Relaxed structures from a DFT study of these cases:
- a 2-atom Fe cluster on bare Ge(100), with buckled dimers (p(2×2))
- a single Fe adatom on bare Ge(100), with buckled dimers (p(2×2))
- a 3-atom Fe cluster on bare Ge(100), with buckled dimers (p(2×2))

They can include metastable forms and reference structures, such as a clean host or a free molecule. Learned potentials proposed many of the starting structures, and made any amorphous part.

A slab (Fe3Ge56H16, net moment 10 μB), relaxed in r2SCAN+rVV10 with the first 32 atoms held:
75
Lattice="11.3135 0 0 0 11.3135 0 0 0 28.2" pbc="T T F"
H 3.683 0.842 2.007
H 9.322 0.855 2
H 4.815 1.974 2.007
H 10.459 1.992 2
H 0.855 3.665 2
H 6.499 3.683 2.007
H 1.992 4.802 2
H 7.63 4.815 2.007
H 3.665 6.512 2
H 9.34 6.499 2.007
H 4.802 7.648 2
H 10.472 7.63 2.007
H 0.842 9.34 2.007
H 6.512 9.322 2
H 1.974 10.472 2.007
H 7.648 10.459 2
Ge 2.828 0 2.938
Ge 8.485 0 2.938
Ge 0 2.828 2.938
Ge 5.657 2.828 2.938
Ge 2.828 5.657 2.938
Ge 8.485 5.657 2.938
Ge 0 8.485 2.938
Ge 5.657 8.485 2.938
Ge 1.414 1.414 4.352
Ge 7.071 1.414 4.352
Ge 4.243 4.242 4.352
Ge 9.899 4.242 4.352
Ge 1.414 7.071 4.352
Ge 7.071 7.071 4.352
Ge 4.243 9.899 4.352
Ge 9.899 9.899 4.352
Ge -0.001 0.008 5.762
Ge 8.515 2.789 5.762
Ge 2.782 2.885 5.76
Ge 0.001 5.651 5.762
Ge 5.649 5.651 5.772
Ge 2.865 8.445 5.777
Ge 8.461 8.514 5.762
Ge 5.674 11.3 5.752
Ge 4.251 1.464 7.056
Ge 7.089 4.216 7.114
Ge 9.893 7.085 7.108
Ge 1.414 9.87 7.12
Ge 9.914 1.392 7.234
Ge 7.061 9.908 7.235
Ge 1.391 4.282 7.262
Ge 4.244 7.024 7.262
Ge 2.831 0.06 8.43
Ge 5.66 2.817 8.546
Ge 8.461 5.683 8.494
Ge 11.303 8.478 8.531
Ge 11.264 2.879 8.693
Ge 5.663 8.45 8.671
Ge 8.506 11.288 8.678
Ge 2.848 5.61 8.769
Ge 4.204 9.982 9.947
Ge 1.275 1.286 9.999
Ge 7.179 1.555 10.011
Ge 9.816 9.698 10.024
Ge 9.719 4.227 10.08
Ge 7.117 7.03 10.094
Ge 1.401 7.161 10.132
Ge 4.054 3.918 10.199
Fe 3.671 1.426 10.475
Ge 6.236 4.834 10.793
Ge 10.531 6.369 10.914
Ge 5.769 0.167 11.45
Ge 2.095 9.19 11.42
Ge 0.038 10.884 11.499
Ge 8.025 3.246 11.665
Ge 8.801 8.063 11.672
Fe 2.133 0.412 12.178
Fe 3.944 10.286 12.38
Ge 4.115 1.645 12.835

A slab (Fe3Ge56H16, net moment 6 μB), relaxed in r2SCAN+rVV10 with the first 32 atoms held:
75
Lattice="11.3135 0 0 0 11.3135 0 0 0 28.2" pbc="T T F"
H 3.683 0.842 2.007
H 9.322 0.855 2
H 4.815 1.974 2.007
H 10.459 1.992 2
H 0.855 3.665 2
H 6.499 3.683 2.007
H 1.992 4.802 2
H 7.63 4.815 2.007
H 3.665 6.512 2
H 9.34 6.499 2.007
H 4.802 7.648 2
H 10.472 7.63 2.007
H 0.842 9.34 2.007
H 6.512 9.322 2
H 1.974 10.472 2.007
H 7.648 10.459 2
Ge 2.828 0 2.938
Ge 8.485 0 2.938
Ge 0 2.828 2.938
Ge 5.657 2.828 2.938
Ge 2.828 5.657 2.938
Ge 8.485 5.657 2.938
Ge 0 8.485 2.938
Ge 5.657 8.485 2.938
Ge 1.414 1.414 4.352
Ge 7.071 1.414 4.352
Ge 4.243 4.242 4.352
Ge 9.899 4.242 4.352
Ge 1.414 7.071 4.352
Ge 7.071 7.071 4.352
Ge 4.243 9.899 4.352
Ge 9.899 9.899 4.352
Ge 11.29 5.679 5.724
Ge 11.293 0.027 5.752
Ge 8.527 2.779 5.765
Ge 2.804 2.853 5.789
Ge 5.629 5.677 5.752
Ge 2.878 8.442 5.765
Ge 8.459 8.512 5.763
Ge 5.681 11.289 5.769
Ge 4.26 1.397 7.137
Ge 7.111 4.268 7.059
Ge 9.88 7.089 7.12
Ge 1.387 9.857 7.059
Ge 1.353 4.305 7.171
Ge 9.923 1.395 7.278
Ge 4.261 7.046 7.28
Ge 7.075 9.895 7.258
Ge 5.79 2.88 8.534
Ge 8.452 5.678 8.503
Ge 11.293 8.515 8.505
Ge 2.768 11.188 8.533
Ge 11.263 2.944 8.655
Ge 2.715 5.705 8.659
Ge 5.71 8.44 8.722
Ge 8.531 11.259 8.722
Fe 4.323 1.33 9.692
Ge 1.794 2.063 10.028
Ge 3.59 3.854 10.03
Ge 9.692 4.224 10.069
Ge 7.222 7.049 10.106
Ge 1.438 7.279 10.072
Ge 9.921 9.746 10.105
Ge 7.134 1.335 10.197
Ge 4.324 9.848 10.191
Ge 10.586 6.387 10.804
Fe 2.636 0.14 10.933
Fe 5.517 3.017 10.93
Ge 6.329 5.077 11.33
Ge 0.575 10.642 11.334
Ge 8.923 8.046 11.68
Ge 5.419 0.244 11.784
Ge 8.135 3.145 11.769
Ge 2.518 8.841 11.767
Ge 3.623 2.036 12.308

A slab (Fe3Ge56H16, net moment 10 μB), relaxed in r2SCAN+rVV10 with the first 32 atoms held:
75
Lattice="11.3135 0 0 0 11.3135 0 0 0 28.2" pbc="T T F"
H 3.683 0.842 2.007
H 9.322 0.855 2
H 4.815 1.974 2.007
H 10.459 1.992 2
H 0.855 3.665 2
H 6.499 3.683 2.007
H 1.992 4.802 2
H 7.63 4.815 2.007
H 3.665 6.512 2
H 9.34 6.499 2.007
H 4.802 7.648 2
H 10.472 7.63 2.007
H 0.842 9.34 2.007
H 6.512 9.322 2
H 1.974 10.472 2.007
H 7.648 10.459 2
Ge 2.828 0 2.938
Ge 8.485 0 2.938
Ge 0 2.828 2.938
Ge 5.657 2.828 2.938
Ge 2.828 5.657 2.938
Ge 8.485 5.657 2.938
Ge 0 8.485 2.938
Ge 5.657 8.485 2.938
Ge 1.414 1.414 4.352
Ge 7.071 1.414 4.352
Ge 4.243 4.242 4.352
Ge 9.899 4.242 4.352
Ge 1.414 7.071 4.352
Ge 7.071 7.071 4.352
Ge 4.243 9.899 4.352
Ge 9.899 9.899 4.352
Ge 11.297 0.022 5.751
Ge 8.53 2.782 5.755
Ge 2.767 2.884 5.758
Ge 0 5.655 5.772
Ge 5.628 5.69 5.762
Ge 2.871 8.454 5.751
Ge 8.459 8.506 5.772
Ge 5.703 11.255 5.76
Ge 4.242 1.422 7.005
Ge 7.143 4.292 7.053
Ge 9.88 7.081 7.135
Ge 1.409 9.874 7.063
Ge 9.923 1.4 7.258
Ge 1.38 4.269 7.276
Ge 4.263 7.101 7.27
Ge 7.062 9.863 7.295
Ge 5.691 2.846 8.347
Ge 2.85 11.272 8.426
Ge 0.011 8.5 8.508
Ge 8.458 5.684 8.554
Ge 11.278 2.853 8.739
Ge 2.794 5.724 8.69
Ge 8.509 11.29 8.694
Ge 5.673 8.451 8.809
Fe 4.261 1.508 9.898
Ge 4.396 4.301 9.93
Ge 1.554 1.432 10.046
Ge 7.087 1.557 9.985
Ge 9.683 4.191 10.129
Ge 1.425 7.237 10.123
Ge 9.867 9.751 10.096
Ge 4.169 9.997 10.111
Ge 7.137 6.932 10.186
Ge 0.74 10.602 10.847
Ge 10.561 6.355 10.864
Ge 5.797 0.035 11.556
Ge 2.818 3.112 11.574
Fe 5.325 2.674 11.744
Ge 8.006 3.158 11.698
Ge 6.074 5.146 11.665
Ge 8.884 8.028 11.671
Ge 2.454 8.988 11.697
Fe 3.594 0.854 12.081

A slab (Fe3Ge56H16, net moment 6 μB), relaxed in r2SCAN+rVV10 with the first 32 atoms held:
75
Lattice="11.3135 0 0 0 11.3135 0 0 0 28.2" pbc="T T F"
H 3.683 0.842 2.007
H 9.322 0.855 2
H 4.815 1.974 2.007
H 10.459 1.992 2
H 0.855 3.665 2
H 6.499 3.683 2.007
H 1.992 4.802 2
H 7.63 4.815 2.007
H 3.665 6.512 2
H 9.34 6.499 2.007
H 4.802 7.648 2
H 10.472 7.63 2.007
H 0.842 9.34 2.007
H 6.512 9.322 2
H 1.974 10.472 2.007
H 7.648 10.459 2
Ge 2.828 0 2.938
Ge 8.485 0 2.938
Ge 0 2.828 2.938
Ge 5.657 2.828 2.938
Ge 2.828 5.657 2.938
Ge 8.485 5.657 2.938
Ge 0 8.485 2.938
Ge 5.657 8.485 2.938
Ge 1.414 1.414 4.352
Ge 7.071 1.414 4.352
Ge 4.243 4.242 4.352
Ge 9.899 4.242 4.352
Ge 1.414 7.071 4.352
Ge 7.071 7.071 4.352
Ge 4.243 9.899 4.352
Ge 9.899 9.899 4.352
Ge 11.273 0.019 5.746
Ge 2.8 2.874 5.729
Ge 2.834 8.449 5.748
Ge 5.693 11.302 5.726
Ge 8.469 2.859 5.796
Ge 5.699 5.636 5.803
Ge 11.29 5.67 5.788
Ge 8.509 8.446 5.792
Ge 4.256 1.443 7.015
Ge 1.395 9.896 7.067
Ge 9.897 1.412 7.214
Ge 1.417 4.242 7.21
Ge 7.583 4.727 7.186
Ge 9.443 6.584 7.173
Ge 4.227 7.064 7.202
Ge 7.07 9.91 7.179
Ge 2.849 0.017 8.33
Ge 11.291 2.859 8.638
Ge 5.628 8.523 8.587
Ge 2.81 5.668 8.688
Ge 8.48 11.293 8.667
Ge 5.349 2.594 8.864
Ge 0.356 8.921 9.059
Ge 7.354 6.891 9.328
Ge 9.637 4.578 9.425
Fe 9.861 7.115 9.535
Fe 7.044 4.349 9.552
Ge 1.446 1.294 9.913
Ge 4.122 9.959 9.94
Ge 7.372 1.688 10.117
Ge 1.101 6.775 10.121
Ge 4.477 4.581 10.245
Ge 9.578 9.666 10.222
Ge 5.222 0.706 10.891
Ge 3.485 2.398 10.857
Fe 8.43 5.714 11.041
Ge 2.151 8.874 11.175
Ge 0.387 10.7 11.233
Ge 8.152 3.38 11.833
Ge 10.764 6.01 11.892
Ge 6.769 7.394 11.9
Ge 6.19 4.923 12.142
Ge 9.23 7.981 12.114

A slab (Fe3Ge56H16, net moment 6 μB), relaxed in r2SCAN+rVV10 with the first 32 atoms held:
75
Lattice="11.3135 0 0 0 11.3135 0 0 0 28.2" pbc="T T F"
H 3.683 0.842 2.007
H 9.322 0.855 2
H 4.815 1.974 2.007
H 10.459 1.992 2
H 0.855 3.665 2
H 6.499 3.683 2.007
H 1.992 4.802 2
H 7.63 4.815 2.007
H 3.665 6.512 2
H 9.34 6.499 2.007
H 4.802 7.648 2
H 10.472 7.63 2.007
H 0.842 9.34 2.007
H 6.512 9.322 2
H 1.974 10.472 2.007
H 7.648 10.459 2
Ge 2.828 0 2.938
Ge 8.485 0 2.938
Ge 0 2.828 2.938
Ge 5.657 2.828 2.938
Ge 2.828 5.657 2.938
Ge 8.485 5.657 2.938
Ge 0 8.485 2.938
Ge 5.657 8.485 2.938
Ge 1.414 1.414 4.352
Ge 7.071 1.414 4.352
Ge 4.243 4.242 4.352
Ge 9.899 4.242 4.352
Ge 1.414 7.071 4.352
Ge 7.071 7.071 4.352
Ge 4.243 9.899 4.352
Ge 9.899 9.899 4.352
Ge 11.289 0.021 5.727
Ge 2.847 8.462 5.745
Ge 8.458 8.517 5.74
Ge 8.499 2.804 5.8
Ge 2.796 2.86 5.753
Ge 0.044 5.602 5.782
Ge 5.617 5.692 5.791
Ge 5.699 11.294 5.772
Ge 4.225 1.413 7.081
Ge 9.914 7.089 7.055
Ge 1.389 9.9 7.054
Ge 9.934 1.394 7.234
Ge 7.062 4.268 7.174
Ge 4.218 7.091 7.249
Ge 7.095 9.893 7.245
Ge 1.467 4.243 7.294
Ge 2.767 0.011 8.425
Ge 11.274 8.531 8.451
Ge 0.071 2.744 8.696
Ge 8.503 6.008 8.717
Ge 5.762 8.422 8.667
Ge 8.566 11.268 8.687
Ge 5.287 2.749 8.841
Ge 2.95 5.574 8.765
Fe 7.22 4.079 9.54
Ge 4.205 9.934 9.836
Ge 1.383 7.13 9.869
Ge 9.785 4.099 10.029
Fe 6.58 6.581 9.994
Ge 1.525 1.288 10.126
Ge 7.249 1.504 10.082
Ge 10.019 9.837 10.122
Fe 4.785 4.81 10.249
Ge 10.581 6.236 10.847
Ge 5.087 0.717 10.873
Ge 3.565 2.725 10.858
Ge 8.585 7.807 10.879
Ge 2.62 8.717 11.333
Ge 4.636 6.971 11.425
Ge 8.361 2.98 11.79
Ge 6.629 4.835 11.811
Ge 0.614 10.727 11.784
Ge 6.873 7.194 12.7

A slab (Fe3Ge56H16, net moment 6 μB), relaxed in PBEsol with the first 32 atoms held:
75
Lattice="11.3135 0 0 0 11.3135 0 0 0 28.2" pbc="T T F"
H 3.683 0.842 2.007
H 9.322 0.855 2
H 4.815 1.974 2.007
H 10.459 1.992 2
H 0.855 3.665 2
H 6.499 3.683 2.007
H 1.992 4.802 2
H 7.63 4.815 2.007
H 3.665 6.512 2
H 9.34 6.499 2.007
H 4.802 7.648 2
H 10.472 7.63 2.007
H 0.842 9.34 2.007
H 6.512 9.322 2
H 1.974 10.472 2.007
H 7.648 10.459 2
Ge 2.828 0 2.938
Ge 8.485 0 2.938
Ge 0 2.828 2.938
Ge 5.657 2.828 2.938
Ge 2.828 5.657 2.938
Ge 8.485 5.657 2.938
Ge 0 8.485 2.938
Ge 5.657 8.485 2.938
Ge 1.414 1.414 4.352
Ge 7.071 1.414 4.352
Ge 4.243 4.242 4.352
Ge 9.899 4.242 4.352
Ge 1.414 7.071 4.352
Ge 7.071 7.071 4.352
Ge 4.243 9.899 4.352
Ge 9.899 9.899 4.352
Ge 11.301 0.012 5.733
Ge 8.448 8.527 5.743
Ge 8.522 2.787 5.791
Ge 2.785 2.869 5.757
Ge 0.045 5.601 5.793
Ge 5.621 5.686 5.797
Ge 2.857 8.453 5.757
Ge 5.698 11.293 5.785
Ge 4.236 1.443 7.086
Ge 9.897 7.093 7.058
Ge 1.409 9.902 7.079
Ge 9.946 1.382 7.241
Ge 7.086 4.25 7.159
Ge 1.463 4.248 7.321
Ge 4.225 7.077 7.279
Ge 7.088 9.889 7.271
Ge 2.785 0.042 8.46
Ge 11.256 8.54 8.472
Ge 0.06 2.741 8.72
Ge 8.449 6.039 8.723
Ge 5.782 8.392 8.716
Ge 8.57 11.274 8.702
Ge 5.287 2.829 8.828
Ge 2.97 5.544 8.813
Fe 7.227 4.093 9.492
Ge 1.386 7.128 9.878
Ge 4.223 9.946 9.871
Ge 7.254 1.584 10.03
Ge 9.705 4.085 10.003
Fe 6.558 6.551 10.007
Ge 1.538 1.323 10.171
Fe 4.821 4.849 10.197
Ge 10.008 9.844 10.164
Ge 3.569 2.847 10.828
Ge 10.534 6.25 10.779
Ge 5.079 0.792 10.864
Ge 8.531 7.815 10.864
Ge 4.591 6.935 11.385
Ge 2.618 8.719 11.357
Ge 8.333 2.981 11.816
Ge 6.594 4.787 11.763
Ge 0.644 10.71 11.785
Ge 6.828 7.136 12.666

A slab (Fe3Ge56H16, net moment 6 μB), relaxed in rev-vdW-DF2 with the first 32 atoms held:
75
Lattice="11.3135 0 0 0 11.3135 0 0 0 28.2" pbc="T T F"
H 3.683 0.842 2.007
H 9.322 0.855 2
H 4.815 1.974 2.007
H 10.459 1.992 2
H 0.855 3.665 2
H 6.499 3.683 2.007
H 1.992 4.802 2
H 7.63 4.815 2.007
H 3.665 6.512 2
H 9.34 6.499 2.007
H 4.802 7.648 2
H 10.472 7.63 2.007
H 0.842 9.34 2.007
H 6.512 9.322 2
H 1.974 10.472 2.007
H 7.648 10.459 2
Ge 2.828 0 2.938
Ge 8.485 0 2.938
Ge 0 2.828 2.938
Ge 5.657 2.828 2.938
Ge 2.828 5.657 2.938
Ge 8.485 5.657 2.938
Ge 0 8.485 2.938
Ge 5.657 8.485 2.938
Ge 1.414 1.414 4.352
Ge 7.071 1.414 4.352
Ge 4.243 4.242 4.352
Ge 9.899 4.242 4.352
Ge 1.414 7.071 4.352
Ge 7.071 7.071 4.352
Ge 4.243 9.899 4.352
Ge 9.899 9.899 4.352
Ge 11.303 0.009 5.761
Ge 8.513 2.794 5.825
Ge 2.788 2.867 5.789
Ge 0.043 5.603 5.825
Ge 5.623 5.685 5.83
Ge 2.857 8.453 5.784
Ge 8.448 8.525 5.775
Ge 5.696 11.296 5.818
Ge 9.899 7.096 7.126
Ge 1.41 9.899 7.133
Ge 4.232 1.441 7.16
Ge 7.081 4.252 7.241
Ge 9.944 1.383 7.287
Ge 4.22 7.076 7.33
Ge 7.076 9.877 7.325
Ge 1.471 4.255 7.371
Ge 2.786 0.025 8.557
Ge 11.27 8.538 8.566
Ge 0.066 2.741 8.785
Ge 8.476 6.047 8.846
Ge 5.776 8.378 8.801
Ge 8.561 11.271 8.766
Ge 2.985 5.537 8.893
Ge 5.26 2.819 8.955
Fe 7.227 4.096 9.601
Ge 1.404 7.128 10
Ge 4.215 9.925 10.009
Ge 7.242 1.56 10.144
Ge 9.734 4.088 10.12
Fe 6.565 6.558 10.155
Ge 1.52 1.317 10.283
Fe 4.826 4.852 10.346
Ge 10.017 9.871 10.266
Ge 3.545 2.849 11.004
Ge 10.572 6.235 10.986
Ge 8.553 7.829 11.018
Ge 5.077 0.766 11.058
Ge 2.602 8.718 11.542
Ge 4.601 6.931 11.593
Ge 6.614 4.765 11.932
Ge 8.377 2.933 11.957
Ge 0.595 10.755 11.958
Ge 6.86 7.148 12.871
